* polar orthorhombic (Pca21) ZrO2 with La on 9.38% of the cation sites and V on 9.38% of the cation sites, stress-free, one quasi-random Zr26La3V3O64 cell: r2SCAN+rVV10 (remark: the polar phase is strongly distorted) density (ρ) 5.856 g/cc, effective polar phonon frequency ω_eff 257 1/cm
* Al(CH3)ClI adsorbed on Al/Cu-terminated θ-CuAl2(101): r2SCAN+rVV10//rev-vdW-DF2 (remark: the same calculation in rev-vdW-DF2 missed its lab check on binding energies) Gibbs adsorption energy within the harmonic approximation at 200 °C and 10 Pa -0.47 eV, Gibbs adsorption energy within the harmonic approximation at 300 °C and 10 Pa -0.20 eV, Gibbs adsorption energy within the harmonic approximation at 400 °C and 10 Pa 0.07 eV
* Ga-Zn-O in the amorphous phase (Ga:Zn at. ratio 2:1), O atom (bonded to 2 Ga and 1 Zn; 3.39 Å from the defect) at an O vacancy holding one H (charge -1; as H on metal; the missing O was bonded to 3 Ga; nearest metals Ga at 1.2 Å, Ga at 1.8 Å, Ga at 2.8 Å, Ga at 2.9 Å and Zn at 3.5 Å): HSE06 on r2SCAN geometries (remark: such values missed their lab check; a learned potential made the glass; metals trap two of the electrons) ¹⁷O C_Q 5.71 MHz
* β-Si3N4(0001) with 6.0 NH2 and 6.0 NH per nm², after 6.0 exchanges per nm² of NH2 for Cl, one impact of a neutral 25 eV Ar atom, incident along the normal, on a line that passes 0.08 Å from H 0.7 Å above the top and 0.49 Å from N 0.1 Å below the top, slab at 0 K, depths below the host's highest atom, negative above it: r2SCAN molecular dynamics (remark: one trajectory, not a mean) depth coordinate of the projectile at time 35.9 fs -1.17 Å, depth coordinate of the projectile at time 44.3 fs -0.77 Å, depth coordinate of the projectile at time 87.8 fs -0.32 Å, depth coordinate of the projectile at time 123.7 fs -1.28 Å, depth coordinate of the projectile at time 169.5 fs -3.03 Å, depth coordinate of the projectile at time 199.6 fs -4.28 Å
* slab model of the orthorhombic Pca21 HfO2 (010) surface (free-standing, 6 cation layers), polar axis c, 2×1 cell, bare, doped with 1 La for Hf and 1 interstitial H per 53 Å² cell, dopants in the second cation layer at the face with the higher vacuum level before doping: r2SCAN+rVV10 (remark: not checked against measurements) average bond-vector distortion on doping, cation layer 1 counted from the higher-vacuum-level face of the undoped film 0.18 Å, average bond-vector distortion on doping, cation layer 2 counted from the higher-vacuum-level face of the undoped film 0.19 Å, average bond-vector distortion on doping, cation layer 3 counted from the higher-vacuum-level face of the undoped film 0.09 Å, average bond-vector distortion on doping, cation layer 4 counted from the higher-vacuum-level face of the undoped film 0.03 Å, average bond-vector distortion on doping, cation layer 5 counted from the higher-vacuum-level face of the undoped film 0.02 Å, average bond-vector distortion on doping, cation layer 6 counted from the higher-vacuum-level face of the undoped film 0.01 Å
* a-In-Ga-Zn-O (In:Ga:Zn = 5:1:3) containing an H_i defect, 168-atom sample no. 6: r2SCAN + transition-state theory (remark: a learned potential made the glass; not checked against measurements) ratio of proton to deuteron diffusion coefficients at 100 °C 1.2
* In-Zn-O in the amorphous phase (In:Zn at. ratio 1:3), O atom (bonded to 3 In and 1 Zn; 2.88 Å from the defect) at an O vacancy holding one H (charge -1; as H on metal; the missing O was bonded to 2 In and 2 Zn; nearest metals Zn at 1.9 Å, In at 1.9 Å, Zn at 2.1 Å, In at 2.4 Å and Zn at 2.7 Å): r2SCAN meta-GGA (remark: not checked against measurements; a learned potential made the glass; it may ionize in a larger cell; metals trap two of the electrons, and in HSE06 such forms are almost never as stable as charge +1; without the cell's charged background, about 0.2 eV higher per unit of positive charge; with the core hole its sign may differ) initial-state ΔBE(O 1s) vs. the O mean in the defect-free film 0.05 eV, initial-state O 1s core-level binding energy shift relative to the same atom in the defect-free structure 0.03 eV
* aqueous oxidation of the Si-P bond of SiH2(OH)-PH2 (a cluster model of phosphorus-doped silicon) by H2O2 with NH3, 3 further explicit waters, etchant at 1 mol/L, its parts already together, multistep oxidation: PBE0-D3(BJ)/SMD//B3LYP-D4 (remark: this method missed its lab check) ΔG‡(25 °C, largest rise from reactants or any earlier minimum) 51.8 kJ mol⁻¹, log10 k (Eyring, per bond, k in s⁻¹, 25 °C, 1 M preassociated etchant) 3.7
* SiO2 layer on the 4H-SiC(11-20) surface, O vacancy (charge +2; 0.6 Å into the amorphous SiO2 from the interface; nearest its centre are Si at 1.9 Å, O at 2.1 Å and Si at 2.2 Å) in a stack: PBEsol on HSE06 geometries (remark: atoms' shifts narrowly missed their lab check; one small model of the interface) defect-induced initial-state ΔEB(Si 2p) for one atom at a distance of 1.9 Å from the defect center 1.62 eV, defect-induced initial-state ΔEB(O 1s) for one atom at a distance of 2.1 Å from the defect center 2.16 eV, defect-induced initial-state ΔEB(Si 2p) for one atom at a distance of 2.2 Å from the defect center 1.90 eV, defect-induced initial-state ΔEB(C 1s) for one atom at a distance of 2.6 Å from the defect center 1.66 eV, defect-induced initial-state ΔEB(O 1s) for one atom at a distance of 2.6 Å from the defect center 1.82 eV, defect-induced initial-state ΔEB(O 1s) for one atom at a distance of 2.8 Å from the defect center 1.02 eV
* beta-gallium(III) oxide (space group C2/m), Hf on the Ga site paired with a Ga monovacancy (Hf_Ga–V_Ga), charge -1, spin 1/2, on the Ga site with 4 O at a mean 1.84 Å and the Ga site with 4 O at a mean 1.84 Å, about Cs symmetry, nucleus: O with 3 Ga at 1.86 to 2.04 Å, 2.73 Å from the atom with the most spin, mean of 2 alike: HSE06 hybrid DFT (remark: this charge is never the stable one) p contribution to the site's PAW-sphere spin magnetisation 0.024 electrons
* CH3N(CH3)CH2CH2(ads) → CH3N(CH3)CHCH2(ads) + H(ads) on Al-terminated Ni2Al3(10-11): optB88-vdW//rev-vdW-DF2 (remark: not checked against measurements) reaction energy with each species adsorbed separately -0.12 eV
* O vacancy near the interface in Hf0.5Zr0.5O2/SiO2/Si(001), 1.1 Å into the amorphous Hf0.5Zr0.5O2 from interface 2, the first interface of SiO2 with Hf0.5Zr0.5O2, at a site bonded to 1 Hf + 2 Zr: HSE06 hybrid DFT (remark: one site in one model) net spin magnetic moment in charge state 0 0.00 μB, minimum Hf-Zr distance across the vacancy (q = 0) 3.27 Å